Computed values

Ge<sub>2</sub>HSi<sub>2</sub>, 2D sheet | PBE | calculated smallest valence-to-conduction band gap at the same k-point: 0.787 eV
trigonal tellurium(0001) surface, slab thickness = 7.9 Å | PET-OMat-S (machine-learned potential) | surface energy σ: 0.43 J m-2
trigonal ordered CuIn<sub>0.5</sub>Ga<sub>0.5</sub>O<sub>2</sub> (P-3m1) | SevenNet-0 (machine-learned potential) | minimum optical phonon frequency ω<sub>min</sub> at the Γ point (imaginary modes negative): 33.60 1/cm
monoclinic mercury phosphide (HgP<sub>4</sub>) (P2<sub>1</sub>/c), (010) surface plane, slab thickness = 7.8 Å | r2SCAN | calculated band gap: 0.63 eV